Simulation summary

At the RPBE level, an individual In atom on the (0001) surface of Co (remark: the same calculation in r2SCAN+rVV10 missed its lab check on metal adatoms) shows an adsorption energy referenced to the isolated gas-phase atom (negative if bound) of -2.412 eV.

According to rev-vdW-DF2//r²SCAN+rVV10, the etch step (*Si)2(*SiBr)SiBr + HBr(g) → (*Si)(*SiBr)SiBr2 + *SiH (HBr breaking the Si-Si back bond) on (2×1) Si(100) with Br on every dimer atom, one each (1.18 nm² cell) (remark: r2SCAN+rVV10 missed its lab check on barriers; a higher saddle may lie on the way; other bonds change too) has an activation barrier relative to the adsorbed state of 2.04 eV, a transition-state energy vs. reactants at infinite separation of 1.87 eV and an overall barrier (largest rise from any state to a later one) of 2.04 eV.

At the LAK on r²SCAN geometries level, an O atom (bonded to 1 Ga and 3 Zn; 3.49 Å from the defect) at interstitial H (charge -1; as a hydroxyl; nearest metals Zn at 2.3 Å, Zn at 2.4 Å, Ga at 2.6 Å, Ga at 2.6 Å and Ga at 2.9 Å) in Ga-Zn-O in the amorphous phase (Ga:Zn at. ratio 1:2) (remark: such values missed their lab check; a learned potential made the glass; metals trap two of the electrons, and in HSE06 such forms are almost never as stable as charge +1; the sign means little, as η is near 1) shows a ¹⁷O quadrupole coupling constant (C_Q) of -2.74 MHz.

According to r²SCAN+rVV10, an F atom (bonded to C; one of 3 alike) of intact adsorbed CF3COOH on p(2×2)-O/Ir(111) (0.25 ML, fcc hollow) (coverage 0.98 per nm²) (remark: at best metastable, as a reacted form is lower; a bond of the surface opens) has a F-C bond distance of 1.33 angstrom and a perpendicular height above the outermost heavy atom of the adsorbate-free substrate of 3.3 angstrom.

At the rev-vdW-DF2 level, AlCl2 adsorbed on the Al-terminated Al3Ta(110) surface (remark: this method missed its lab check) shows a formation energy relative to Al(s), HCl(g) and H2(g) of -3.22 eV.

At the r2SCAN meta-GGA level, Ta at the Σ17 (530)[001] symmetric tilt boundary in bcc Mo (substituting on the most compressed Mo site, one solute atom per 0.87 nm²) (remark: this method missed its lab check) shows a ΔE_seg (bulk Mo substitutional reference, negative = exothermic segregation) of 0.37 eV.

At the PBEsol + Boltzmann transport with a constant mean free path level, Hf3Cu4Si2 [P-62m] (r2SCAN structure) (remark: not checked against measurements) shows a three-axis average of the transverse orbital MR at a field-mean free path product of 100 T nm of 2.4 %, a three-axis average of the transverse orbital MR at a field-mean free path product of 1000 T nm of 62 %, a longitudinal orbital magnetoresistance Δρ/ρ at Bℓ = 100 T nm, averaged over three axes of 0.87 % and a longitudinal orbital magnetoresistance Δρ/ρ at Bℓ = 1000 T nm, averaged over three axes of 14 %.

According to DFT (PBEsol), Li hopping between interstitial positions in monoclinic Hf1 O4 Zr1 [Pc, monoclinic] (an ordered alloy, path: the lowest for long-range travel along one line, charge +1) (remark: a rival form or path lies close; not checked against measurements) has an activation volume for migration (positive when the barrier increases with pressure) of 0.1 Å^3, a rate of change of the diffusion barrier with equibiaxial tensile strain in the (001) plane of -13 meV/% and a strain derivative of the migration barrier for uniaxial stress along [100] (tensile strain positive) of -15 meV/%.

At the r2SCAN meta-GGA level, a Ga atom (bonded to 4 O; 3.74 Å from the defect) at an O vacancy holding one H (charge -1; as H on metal; the missing O was bonded to 3 Ga; nearest metals Ga at 2.1 Å, Ga at 2.2 Å, Ga at 2.3 Å, Ga at 3.1 Å and Ga at 3.7 Å) in amorphous In-Ga oxide (In:Ga = 1:5) (remark: such values missed their lab check; a learned potential made the glass; metals trap two of the electrons, and in HSE06 such forms are almost never as stable as charge +1; includes a lasting rearrangement of the glass) shows a ⁷¹Ga quadrupolar coupling constant C_Q of -11.6 MHz and a quadrupole asymmetry parameter η of 0.43.

At the r2SCAN meta-GGA level, an O atom (bonded to 2 Ga and 2 Zn; 2.71 Å from the defect) at an O vacancy holding one H (charge -1; as H on metal; the missing O was bonded to 2 In and 2 Zn; nearest metals In at 2.1 Å, Zn at 2.2 Å, Zn at 2.3 Å, In at 2.4 Å and In at 2.8 Å) in a-InGaZnO (In:Ga:Zn = 4:2:3) (remark: such values missed their lab check; a learned potential made the glass; it may ionize in a larger cell; metals trap two of the electrons, and in HSE06 such forms are almost never as stable as charge +1) shows a ¹⁷O quadrupole coupling constant (C_Q) of -3.07 MHz and a quadrupole asymmetry parameter η of 0.82.

According to RPBE//rev-vdW-DF2, an adlayer of NH3 on Si-terminated CoSi2(111) (1.12 nm² cell) (remark: not checked against measurements; at best metastable in rev-vdW-DF2) has an adsorption energy per adsorbate averaged over the adlayer, 5.4 per square nanometre, negative if bound of 0.11 eV.

At the r²SCAN on PBEsol geometries level, amorphous Ir65B35 (melt-quenched) (remark: a learned potential made the glass) shows an Ir share of the Fermi-level PDOS (approx.) of 97 % and a B share of the Fermi-level PDOS (approx.) of 3 %.

According to ωB97M-V//PBE0-D3(BJ), the gas-phase reaction NHNH → NHN + H (remark: not checked against measurements) has an enthalpy of reaction at 298 K of 263.2 kJ/mol.

At the transition-state theory on rev-vdW-DF2//r²SCAN+rVV10 level, tetrakis(dimethylamido)hafnium adsorbed on a full inhibitor layer of trimethoxy(phenyl)silane (bound by SiPh(OMe)3 + H* → SiC8H11O2* + CH4O; 2.5 per nm²) on amorphous HfO2 surface with an OH density of 6.7 nm⁻² (1.19 nm² cell, gas at 10 Pa) (remark: not checked against measurements; one patch of a glass that a learned potential made; with estimated vibrations) shows a log10(θ) at adsorption-desorption equilibrium for the intact molecule, 250 °C, reactions ignored of -9.3.

According to RPBE on rescaled PBEsol geometries, the solute W on the (100) surface of Cu [Fm-3m] (unreconstructed, with the step along [011], on the vicinal (9 -1 1) surface with terraces 11.4 Å wide, one W per 7.6 Å of step, with W in place of a top-layer Cu atom at the step's foot) (remark: relaxed with another moment than this method's) has a μ(W) of 0.5 μB.

At the r²SCAN+rVV10 level, a shorted capacitor of tetragonal (P4mm) KNbO3 (001) between VN(001) electrodes (17 cation planes thick, ending in NbO2, rock-salt VN strained to fit the film, abrupt single-domain model, at the interface that the polarization points toward) (remark: not checked against measurements) shows a vertical distance between the outermost film cations and the electrode's surface plane of 2.07 angstrom, a first-layer buckling of the electrode of 0.19 angstrom, an areal Bader charge density of the nearer half of the electrode of 0.86 e/nm², a mean QTAIM charge of the outermost O atoms in the film of -1.24 e and a maximum vertical offset Δz of the film's O from its outermost cations (positive toward the electrode) of -0.03 angstrom.

At the r²SCAN+rVV10 level, a vacuum-separated ZrO2 (111) slab containing 5 cation layers and constructed from the monoclinic structure (space group P21/c) (at -1.5% biaxial strain, bare) (remark: this method missed its lab check) shows a Δd_1,2/d_bulk (cation layers counted from the surface, average of both surfaces) of 0.2 % and a Δd_2,3/d_bulk (cation layers counted from the surface, average of both surfaces) of 0.5 %.

According to rev-vdW-DF2//r²SCAN+rVV10, the reaction MoCl5 → MoCl4* + Cl* at a full inhibitor layer of butanethiol (bound by BuSH → C4H9S* + ½ H2; 5.7 per nm²) on clean Ru(0001) (1.57 nm² cell) (remark: not checked against measurements; the inhibitors move aside, over an unknown barrier) has an energy change of reaction from isolated reactants to adsorbed products of -1.22 eV.

According to DD-r²SCAN, a Ca dopant on an Al site (Ca_Al) in wurtzite AlN [P63mc, hexagonal] (in its lowest form at each charge) (remark: not checked against measurements) has a relaxation volume of the defect with charge +1, electron chemical potential at the VBM of 12.4 Å^3, a relaxation volume at charge +1, Fermi level at the bottom of the conduction band of 19.5 Å^3, a strain derivative of the defect formation energy, dE_f/dε, for biaxial tension in the (001) plane, q = +1, EF at the VBM of -179 meV/% and a strain coefficient of the formation energy for uniaxial stress along [100], tension positive, charge state q = +1, EF = VBM of -64 meV/%.

According to PBEsol on rescaled r²SCAN geometries, an unsupported 0.43-nm-thick nanosheet with (111) faces, made of cubic Al1 Ru1 [Pm-3m, cubic] (5 atomic layers, both faces Al-terminated) (remark: not checked against measurements) has an energy per atom relative to the bulk crystal at 0 K (excess atoms referenced to Al metal) of 0.811 eV atom⁻¹ and an E_excess/A_nominal at 0 K (surplus atoms vs. metallic Al) of 2.12 J/m².

At the r²SCAN+rVV10 level, the coincidence interface of Rh(111) with β-Si3N4(0001) (matched at 25:3 surface cells, rotated by 30°, Si3N4 strained by 2% and 2%) (remark: not checked against measurements; an idealized interface) shows a cleavage work within the rhodium, leaving the interfacial rhodium layer attached of 4.60 J/m².

According to ωB97M-V//ωB97X-D3(BJ), gaseous AlCl(OH2) (name: aquachloroaluminium) has a ground-state multiplicity of 1.

According to transition-state theory on optB88-vdW//r²SCAN+rVV10, the reaction SiMe3(OMe) → SiMe3* + OMe* (SiMe3(OMe) = methoxytrimethylsilane) on clean (100)-oriented TiN surface (1.16 nm² cell, gas at 10 Pa) (remark: r2SCAN+rVV10 missed its lab check on sticking probabilities; a higher saddle may lie on the way; no saddle was found; the path is probably at a poor site; the product can fall back, so it assumes a further step that takes 1 s) has a log10 of the net turnover frequency in s⁻¹ at 150 °C, neglecting competing reactions of -7.4, a log10 of the net turnover frequency in s⁻¹ at 250 °C, neglecting competing reactions of -8.8, a log10 of the net turnover frequency in s⁻¹ at 350 °C, neglecting competing reactions of -9.7 and a log10 of the net turnover frequency in s⁻¹ at 450 °C, neglecting competing reactions of -10.4.

According to TASK, interstitial O near the interface of amorphous SiO2 on amorphous InGaZnO4 (1.1 Å into the amorphous InGaZnO4 from interface 2, bonded to 3 In at charge +2, bonded to 1 Ga + 2 Zn at charge -2) (remark: one site in one model; the defect moves or rebonds away from this site; the same calculation in HSE06 missed its lab check) has a disproportionation energy U_eff for 2 D^q → D^(q+1) + D^(q−1), q = 0 of 0.55 eV.